Computed values

LiCuO2 (space group P21/c), gap: HSE06, wavelength: 261, period: 106, width: 32, height: 158 / Meep, on r2SCAN+U with the gap of HSE06 / wire-grid polarizer extinction ratio at 261 nm: 22.4 dB / WGP transmittance at 261 nm: 48 %